{"compound": "the gas-phase reaction HfMeCl3 → HfMeCl2 + Cl", "method": "a collision-limit estimate on ωB97M-V//PBE0-D3(BJ)", "remark": "not checked against measurements", "log10(k∞,max/s⁻¹) at 200 °C": -39.9, "log10(k∞,max/s⁻¹) at 300 °C": -29.9, "log10(k∞,max/s⁻¹) at 400 °C": -22.9}
{"compound": "Σ = 17 [1-10] symmetrical tilt boundary on the (334) plane of b.c.c. Mo", "method": "DFT (PBEsol)", "remark": "not checked against measurements", "work of separation of the interface [J m⁻²]": 4.83}
{"compound": "elementary step HCHO* + * → HCO* + H* on Pt(111)", "method": "rev-vdW-DF2", "C–H distance in the transition state, breaking bond [angstrom]": 1.22, "rigid-slab imaginary frequency at the first-order saddle point, given as a positive number [cm^-1]": 88, "Bader charge on the adsorbate in the transition state (net) [e]": -0.23, "zero-point energy correction to the forward activation energy [eV]": -0.11}
{"compound": "AlH2(CH3) adsorbed on Al-terminated Al3Ta(110)", "method": "rev-vdW-DF2", "ΔE_ZPE,ads [eV]": 0.09, "adsorbate net charge from Bader charge analysis [e]": -0.84, "adsorption-induced work function change at a coverage of one adsorbate per 1.4 nm² [eV]": 0.09, "highest harmonic vibrational frequency of the adsorbate [cm^-1]": 3015}
{"compound": "gas-phase reaction GeMe3(StBu) → GeMe3(SH) + Me2C=CH2", "method": "ωB97M-V//PBE0-D3(BJ)", "remark": "not checked against measurements", "one-step activation enthalpy at 298 K [kJ mol⁻¹]": 241.7, "Δ‡G (one step, 298 K, 1 bar) [kJ mol⁻¹]": 235, "Δ‡G (one step, 500 K, 1 bar) [kJ mol⁻¹]": 232, "Δ‡G (one step, 700 K, 1 bar) [kJ mol⁻¹]": 230}
{"compound": "hexagonal lanthana", "space_group": "P-3m1, no. 164", "system": "defect pair of a N-on-O substitution and a H interstitial, charge 0, on the O site with 6 La at 2.73 Å, atom: O with 4 La at 2.33 to 2.44 Å, 4.8 Å from the defect", "method": "r2SCAN ΔSCF", "remark": "such values missed their lab check", "ΔE_B(O 1s) relative to the same site in the perfect lattice [eV]": 0.08, "O 1s binding energy minus its site-averaged value in the defect-free lattice [eV]": 0.21, "O 1s initial-state CLS vs. the equivalent site in defect-free bulk [eV]": 0.06, "final-state contribution to the O 1s core-level shift relative to the same site in the perfect crystal [eV]": 0.02}
{"compound": "amorphous SiO2 with 4.1 OH/nm²", "system": "reaction O-H* + AlMe2(OiPr) → O-AlMe(OiPr)* + CH4 (AlMe2(OiPr) = isopropoxodimethylaluminium) at a full inhibitor layer of (dimethylamino)trimethylsilane (bound by SiMe3(NMe2) + H* → SiC3H9* + C2H7N; 2.8 per nm²), supercell area of 1.45 nm²", "method": "HSE06-D3(BJ)//r2SCAN+rVV10", "remark": "not checked against measurements; one patch of a glass that a learned potential made; the slab has a lower form", "E_TS relative to the separated reactants [eV]": 0.38, "activation barrier from the adsorbed state [eV]": 1.09, "shift of the transition-state energy by the inhibitor, inhibited less uninhibited surface, each at its best site [eV]": 1.50, "reaction energy from the separated reactants to the adsorbed products [eV]": -2.13, "overall energy change of reaction from isolated reactants to isolated products [eV]": -1.95}
{"compound": "CH2C(O)CHC(CH)O adsorbed on Ru(10-11)", "method": "rev-vdW-DF2", "adsorbate net charge from Bader charge analysis [e]": -1.44, "adsorption-induced work function change at a coverage of one adsorbate per 0.93 nm² [eV]": -0.54, "highest harmonic vibrational frequency of the adsorbate [cm^-1]": 3088}
{"compound": "trigonal Te", "space_group": "P3121", "system": "interstitial Na, with the pure elements as reservoirs", "method": "HSE06 hybrid DFT", "remark": "an unsure finite-size correction; a lower state may be missing; not checked against measurements", "formation energy with the Fermi level at midgap [eV]": -0.43, "most stable charge state with the Fermi level at midgap [e]": 1, "formation energy at the VBM for charge state +1 [eV]": -0.79}
{"compound": "reaction BH2(PH3)(g) → BH(PH3)(g) + H(g)", "method": "CCSD(T)//ωB97X-D3(BJ)", "remark": "not checked against measurements", "D_0 [eV]": 4.19}
{"compound": "amorphous Si3N4 with 4.3 NH2 and 4.3 NH per nm²", "system": "reaction Ru(dmbd)(CO)3 → Ru(dmbd)(CO)2* + CO (Ru(dmbd)(CO)3 = tricarbonyl(2,3-dimethylbutadiene)ruthenium) at a full inhibitor layer of butanal (bound by butanal → C4H8O*; 0.9 per nm²), 1.16 nm² cell, gas at 10 Pa", "method": "transition-state theory on ωB97M-V//r2SCAN+rVV10", "remark": "not checked against measurements; from a constrained structure, not a true saddle; its edge-sharing tetrahedra may be unusually reactive; one patch of a glass that a learned potential made; the constraint may raise the top; the slab has a lower form; the true top may be higher; with estimated vibrations", "Arrhenius activation energy at 250 °C, relative to the adsorbed state [eV]": 1.73, "log10 k_fwd (k_fwd in s⁻¹, adsorbed reactant) at 250 °C": -2.5, "log10 of the reaction probability at 250 °C": -14.5}
{"compound": "molybdenum at the (0001)/(0001) ruthenium–titanium coincidence interface", "system": "A = 1.01 nm² per solute, coincidence lattice of 16:13 surface meshes, azimuthal rotation 13.9°, Ti strained by 2.2% and 2.2%", "method": "DFT (PBEsol)", "remark": "the same calculation in r2SCAN missed its lab check; an idealized interface, with no sites tried inside the Ti; the conductor would break within itself first", "ΔW_sep per solute atom (Rice-Wang), solute on the Ti fracture surface, negative for embrittlement [eV]": 1.96}
{"compound": "zinc-blende AlP", "space_group": "F-43m", "system": "interstitial Cl", "method": "DD-RSH-CAM", "remark": "a lower state may be missing; this method missed its lab check", "highest stable charge state [e]": 1, "minimum stable charge state [e]": -1}
{"compound": "zirconium diboride", "space_group": "P6/mmm, no. 191", "system": "glide on (01-11) with slip vector 1/3[11-2-3], interlayer distance across the slip plane: 1.45 Å", "method": "r2SCAN meta-GGA", "remark": "not checked against measurements", "unstable stacking fault energy γ_usf with relaxation only normal to the slip plane [mJ/m²]": 4387, "fraction of the full slip at which the generalized stacking fault energy peaks, relaxed only along the normal": 0.5, "ideal shear strength (atoms relaxed only normal to the slip plane) [GPa]": 43.06}
{"compound": "gaseous RhCp(CO)(NCMe)⁻", "system": "doublet, rearranged, anion of: (acetonitrile)(carbonyl)(cyclopentadienyl)rhodium", "method": "ωB97X-D3(BJ)", "Hirshfeld atomic charge of Rh [e]": 0.21, "Hirshfeld spin population ρ_spin(Rh)": 0.24}
{"compound": "AlN(0001) fully covered by NH2 and NH3 in a 3:1 ratio, one per top Al site", "system": "reaction N-H* + Hf(MeCp)2Me(OMe) → N-Hf(MeCp)2(OMe)* + CH4 (Hf(MeCp)2Me(OMe) = methoxo(methyl)bis(methylcyclopentadienyl)hafnium), 1.00 nm² supercell, gas pressure 10 Pa", "method": "transition-state theory on HSE06-D3(BJ)//r2SCAN+rVV10", "remark": "r2SCAN+rVV10 missed its lab check on sticking probabilities; an approximate top, which may be no true saddle; the polar slab has an unscreened field; the saddle may be that of another motion", "log10 of the net turnover frequency in s⁻¹ at 150 °C, neglecting competing reactions": -19.2, "log10 of the net turnover frequency in s⁻¹ at 250 °C, neglecting competing reactions": -16.1, "log10 of the net turnover frequency in s⁻¹ at 350 °C, neglecting competing reactions": -13.9, "log10 of the net turnover frequency in s⁻¹ at 450 °C, neglecting competing reactions": -12.4}
{"compound": "gallium nitride", "system": "defect pair of a N interstitial and a N interstitial, charge 0, atom: N with 2 N at 1.24 to 1.36 Å and 1 Ga at 1.89 Å, part of the defect", "method": "r2SCAN meta-GGA", "N Bader charge q (ground state) [e]": -0.38, "Bader charge difference Δq of N (defective minus pristine crystal) [e]": 1.23}
{"compound": "polar orthorhombic (Pca21) Hf0.5Zr0.5O2", "system": "(001) film at 0% biaxial strain, one quasi-random Hf16Zr16O64 cell, single domain, axis 1 the long one and 3 along the polarization as counted from fluorite", "method": "DFT (PBEsol)", "remark": "not checked against measurements", "piezoelectric modulus e33 [C/m²]": -1.44, "piezoelectric modulus e31 [C/m²]": -1.54, "piezoelectric modulus e32 [C/m²]": -1.58, "piezoelectric modulus e15 [C/m²]": -0.24, "piezoelectric modulus e24 [C/m²]": 0.73}
{"compound": "pristine W(110)", "system": "Cl atom (bonded to Mo, and to 2 W of the surface) of intact adsorbed MoO2Cl2, adsorbate coverage of 0.88 per nm²", "method": "r2SCAN ΔSCF on r2SCAN+rVV10 geometries", "remark": "not checked against measurements; partly dissociated, with a bond stretched by over 18%; at best metastable, as a reacted form is lower", "Cl 2p3/2 binding energy plus the adsorbate-free surface's work function minus the 2p3/2 binding energy of Cl bonded to Mo in gaseous MoO2Cl2 [eV]": -2.58, "initial-state Cl 2p3/2 chemical shift referenced to Mo-bonded Cl in the free MoO2Cl2 molecule, after adding the surface's pre-adsorption work function [eV]": 0.19, "Cl 2p3/2 core-level shift minus its initial-state part, both relative to Cl bonded to Mo in gas-phase MoO2Cl2 and with the adsorbate-free surface work function added [eV]": -2.77}
{"compound": "a-InGaZnO4 obtained at a quenching rate of 270 K ps⁻¹", "system": "O atom (bonded to 2 In and 1 Zn; 2.90 Å from the defect) (the higher in shift of 2 such) at an O vacancy (charge 0; the missing O was bonded to 1 In, 2 Ga and 1 Zn; nearest metals In at 1.2 Å, Ga at 1.7 Å, Ga at 2.3 Å, Zn at 2.6 Å and In at 3.6 Å)", "method": "r2SCAN meta-GGA", "remark": "not checked against measurements; a learned potential made the glass; with the core hole its sign may differ", "initial-state ΔBE(O 1s) vs. the O mean in the defect-free film [eV]": -0.02, "initial-state oxygen 1s core-electron binding energy minus that of the same atom without the defect [eV]": 0.15}
{"compound": "interstitial O in amorphous In-Ga-Zn oxide (In:Ga:Zn = 2:1:2)", "system": "at a site where it rests at charge 0 as a peroxide ion, with O bonded to Zn at 1.99 Å, Zn at 1.99 Å, and O bonded to Zn at 1.96 Å, In at 2.24 Å, Fermi level at the conduction band minimum, against ½O2", "method": "HSE06 hybrid DFT", "remark": "a learned potential made the glass; not checked against measurements, and a related check on crystals missed; one site in one model", "energy required to form the defect in charge state 0 [eV]": 0.43, "energy required to form the defect in charge state -2 [eV]": -0.68}
{"compound": "gas-phase reaction CH3CH2NHCH3 → CH3NH2 + C2H4", "method": "PBE0-D3(BJ)", "remark": "not checked against measurements", "molar reaction enthalpy at 298 K [kJ mol⁻¹]": 93.7, "ΔS_rxn (298 K, 1 bar) [J/(mol K)]": 151}
{"compound": "the gas-phase ion-pair formation e⁻ + WHF2 → WF2⁺ + H⁻ + e⁻", "method": "B2GP-PLYP-D3(BJ)//ωB97X-D3(BJ)", "remark": "not checked against measurements; a ground state's spin is unsure", "0 K thermochemical threshold energy [eV]": 10.50}
{"compound": "slab model of the monoclinic ZrO2 (011) surface (P21/c, free-standing, 4 cation layers)", "system": "uncovered surfaces", "method": "r2SCAN on r2SCAN+rVV10 geometries", "remark": "not checked against measurements", "surface energy (mean of both faces) [J m⁻²]": 1.53, "relative energy with the bulk monoclinic (P21/c) phase set to zero [meV per cation]": 903.8, "magnitude of the vacuum-level offset between the two faces [eV]": 0.00}
{"compound": "amorphous HfO2 with 6.7 OH/nm²", "system": "tricarbonyl(trimethylenemethane)ruthenium adsorbed on a full inhibitor layer of butylphosphonic acid (bound by BuPO3H2 + OH* → PC4H10O3* + H2O; 3.3 per nm²), less one molecule per cell,, 1.19 nm² supercell, gas pressure 10 Pa", "method": "transition-state theory on HSE06-D3(BJ)//r2SCAN+rVV10", "remark": "not checked against measurements; one patch of a glass that a learned potential made; with estimated vibrations", "lg θ_eq for molecular adsorption at 250 °C, with no reactions considered": -5.2}
{"compound": "Ru at the coincidence interface of Mo(110) with β-Si3N4(0001)", "system": "one solute atom per 1.05 nm², matched at 15:2 surface cells, rotated by 19.5°, Si3N4 strained by 3.6% and 1.5%", "method": "r2SCAN meta-GGA", "remark": "this method missed its lab check; an idealized interface, with no sites tried inside the Si3N4; the fracture surfaces are metastable", "ΔW_sep per solute atom (Rice-Wang), solute on the Mo fracture surface, negative for embrittlement [eV]": 0.75, "work of separation with solute minus that without, per area (solute on the Mo side of the fracture) [J m⁻²]": 0.11}
{"compound": "Al3Ni2", "space_group": "P-3m1, no. 164", "system": "Cu-on-Al substitution, Al 2d site", "method": "r2SCAN meta-GGA", "remark": "not checked against measurements", "relative formation energy of Cu (most stable site = 0) under extreme Ni-rich conditions, at which a native defect forms at no energy cost [eV]": 0.75, "relative formation energy of Cu (most stable site = 0) under extreme Al-rich conditions, at which a native defect forms at no energy cost [eV]": 2.26, "defect formation energy relative to the lowest-energy Cu site, with chemical potentials halfway between their extremes [eV]": 1.44}
{"compound": "gas-phase reaction ZrH4 + NH3 → ZrH3(NH2) + H2", "method": "transition-state theory on ωB97M-V//PBE0-D3(BJ)", "remark": "not checked against measurements; the reactants first form a complex; the barrier from the reactants' complex may be much higher", "base-10 logarithm of the per-molecule reaction rate in s⁻¹ at 200 °C and p(co-reactant) = 100 Pa": 6.1, "base-10 logarithm of the per-molecule reaction rate in s⁻¹ at 300 °C and p(co-reactant) = 100 Pa": 5.7, "base-10 logarithm of the per-molecule reaction rate in s⁻¹ at 400 °C and p(co-reactant) = 100 Pa": 5.5}
{"compound": "(2×1) Si(100) with Cl on every dimer atom, one each", "system": "etch step (*Si)SiCl3 + HCl(g) → *SiH + SiCl4(g) (HCl breaking the last Si-Si back bond; once the site has reacted with 2 Cl2; Ge in place of one of the site's Si neighbours), cell area 1.18 nm²", "method": "r2SCAN+rVV10", "remark": "not checked against measurements; includes the strain of a crowded layer", "E_ads before reaction (negative = bound) [eV]": -0.22}
{"compound": "C", "space_group": "Fd-3m", "system": "Ag on C's site, in its lowest form at each charge", "method": "r2SCAN meta-GGA", "remark": "the spin is unsure", "(0/+1) charge transition level above the VBM [eV]": 1.06, "∂(ε(+1/0) − E_VBM)/∂P [meV/GPa]": 3, "pressure coefficient of the energy separation from the (+1/0) level up to the CBM [meV/GPa]": 2}
{"compound": "dissociative electron attachment to gas-phase MgH(OH) forming OH⁻ and MgH", "method": "ωB97M-V//ωB97X-D3(BJ)", "remark": "not checked against measurements", "0 K thermochemical threshold energy [eV]": 3.07}
{"compound": "the reaction Ta(NH)Br4* + H* → Ta(NH)Br3* + HBr* on N-terminated ε-TaN(10-11)", "method": "r2SCAN+rVV10//rev-vdW-DF2", "remark": "the same calculation in rev-vdW-DF2 missed its lab check; only an estimate, as no saddle converged; the top lies below the separated reactants or products", "activation energy relative to the separately adsorbed reactants [eV]": 1.69}